Simulation summary

LDA gives Pt3Zn4 (R-3m) (remark: doubtful: it includes the strain energy of another functional's geometry) a formation energy of -0.37 eV per atom.
rMS-RPBEl predicts that tetragonal Nb5Ba2O9 (P4/mmm) has a density of states within about 0.4 eV of the Fermi level of 0.186 states/eV per atom.
PBEsol predicts that Cd2Zn2SeTe3 (Pmm2) has a volume of 29.4 Å³ per atom.
MEAM (force field) gives cubic Co3Pt (Pm-3m) (-0.8% isotropic strain within the (110) plane) a volume of 12.5 Å³ per atom.
PBEsol gives tetragonal Cu2SrO2 (I41/amd) (+3% isotropic strain within the (100) plane) a volume of 14.7 Å³ per atom.
LDA predicts that monoclinic InScLa2O6 (P21/c) (at 6 GPa) (remark: doubtful) has a hole mass (harmonic mean over directions) of 1.264 m_e.
MACE-MPA-0 (machine-learned potential) gives cubic Ba3SiO (Pm-3m) a bulk modulus of 44 GPa.
HSE06+D3(BJ) gives orthorhombic VMoNb2S8 (Pmm2) a density of states within about 0.4 eV of the Fermi level of 0.137 states/eV per atom and a largest spin moment on one atom of 1.414 μB.
r2SCAN predicts that Na2GeMoN4 (I-4) has a theoretical smallest direct gap of 2.300 eV.
PBEsol gives tetragonal Zn2RuTi3 (P4/mmm) (ε_[001] = +2%, uniaxial) a density of states within about 0.2 eV of the Fermi level of 0.472 states/eV per atom, an energy relative to the unstrained cell of 1.477 meV/atom and a uniaxial stress, positive in tension of 1.705 GPa.
LDA predicts that Pt3AgCu2Al2 (Pmmm) has a volume of 13.6 Å³ per atom.
r2SCAN+rVV10 gives hexagonal Laves phase Os2Y (+3.6% isotropic strain within the (0001) plane) a density of states within about 0.4 eV of the Fermi level of 0.951 states/eV per atom.